In₅PtY₃(101̄0) surface (P6̄2m), 12.8 Å thick film by HSE06 -> density of electronic states g(E) within roughly 0.2 eV on either side of the Fermi level 0.393 states/eV per atom
AlPt₅(110) surface (P4/mmm), 5.9 Å thick film by PBEsol -> density of electronic states g(E) within roughly 0.2 eV on either side of the Fermi level 1.131 states/eV per atom
Y6In5Ga (Cmmm), (100) surface, 7.8 Å film by LDA -> density of electronic states g(E) within roughly 0.2 eV on either side of the Fermi level 1.195 states/eV per atom
Au₄RhSc₅(110) surface (P4/mmm), 4.7 Å thick film by r²SCAN -> density of electronic states g(E) within roughly 0.2 eV on either side of the Fermi level 0.861 states/eV per atom
GeBiTe₃ (P2₁/m) by LDA -> density of electronic states g(E) within roughly 0.2 eV on either side of the Fermi level 0.527 states/eV per atom
Ga₂NbTa₂(100) surface (P4/mbm), 13.7 Å thick film by LDA -> density of electronic states g(E) within roughly 0.2 eV on either side of the Fermi level 0.623 states/eV per atom
WAgCu, (100) film, about 11 Å thick, with Au for the outermost Ag by r²SCAN -> density of electronic states g(E) within roughly 0.2 eV on either side of the Fermi level 0.584 states/eV per atom
AlPt₂MgBa (I4̄m2) by r2SCAN+SOC -> density of electronic states g(E) within roughly 0.2 eV on either side of the Fermi level 0.419 states/eV per atom
Hf5In2 (C2/m) by OFR2 -> density of electronic states g(E) within roughly 0.2 eV on either side of the Fermi level 0.914 states/eV per atom
Sn₄TaS₅Se₅ (Cm), ultrathin sheet, layer count 1 by LDA -> density of electronic states g(E) within roughly 0.2 eV on either side of the Fermi level 0.116 states/eV per atom
BiMg₈ (I4/mmm) by WC -> density of electronic states g(E) within roughly 0.2 eV on either side of the Fermi level 0.403 states/eV per atom
RhNdSi₃(100) surface (I4mm), 4.2 Å thick film by PBEsol+SOC -> density of electronic states g(E) within roughly 0.2 eV on either side of the Fermi level 1.189 states/eV per atom, largest local magnetic moment (spin contribution) 3.063 Bohr magnetons, largest absolute orbital contribution to an atom's magnetic moment 2.162 Bohr magnetons